Calculated properties

At the r2SCAN + T-matrix and Boltzmann transport level, Ir on Si's site in diamond cubic Si (Fd-3m) (charge +1, no free-carrier scattering, 1e20 defects/cm³) (remark: this method missed its lab check on dopants that give free carriers) shows a LTC at room temperature with the defect modelled solely by its mass difference ΔM of 59.4 W/(m·K) and a κL (300 K, defect IFC perturbation only) of 134 W/(m·K).